First-principles data

At the ωB97M-V/SMD//B3LYP-D4 level, TS1 for Cd–S cleavage by HCl in the CdS cluster model Cd(OH)(H2O)2-SH in aqueous solution (3 further explicit waters, etchant at 1 mol/L, its parts already together, a path on which the metal first binds the new group; at this point: Cd-Cl forms) shows a bond order (Wiberg) of the Cd–S linkage to the departing fragment of 0.37, an IAO partial charge of the central Cd of 1.47 e, an IAO charge q(S) of the leaving atom of -0.77 e and a Wiberg index of the developing Cd···Cl bond of 0.07.